Computed values

## Au5Mn in P-62m, pressure: 9 GPa
PBEsol results
total magnetic moment per atom: 0.69 μB per atom